Simulation summary

DFT (r2SCAN) run on GaAlInP2As (C2, No. 5) (remark: doubtful) finished: CBM effective mass = 0.22 m_e
PET-OMAD-S (machine-learned potential) run on Al2PAs (P-6m2) finished: formation energy per atom = -0.32 eV/atom
hybrid DFT (HSE06) run on Pd3Te2 (Cmcm, No. 63), substitutional Cd on the Pd site (9-fold site), 16.7% Cd finished: density of states N(E) averaged over approximately EF ± 0.4 eV = 0.360 states/eV per atom
hybrid DFT (HSE06) run on V3Ta3O13 (Cm, No. 8), substitutional N on the O site (site 12 of 13), 1 in 26 finished: substitution energy E_sub = 3.30 eV
B3PW91 run on AlHgCdCuSe4 (I-4, No. 82) finished: volume per atom = 25.5 A^3/atom
r2SCAN+rVV10 run on WTa3S7Se (Cm, No. 8), neutral N at an interstitial site, 36-atom cell finished: density of states N(E) averaged over approximately EF ± 0.4 eV = 0.411 states/eV per atom
PET-OMat-S (machine-learned potential) run on ZnCoRh2Sc4 (R-3m, No. 166), substitutional Ag on the Rh site, 1 in 8 finished: substitution energy E_sub = 1.42 eV
DFT (LDA) run on V3N2 (R-3c, No. 167) finished: density of states N(E) averaged over approximately EF ± 0.2 eV = 0.745 states/eV per atom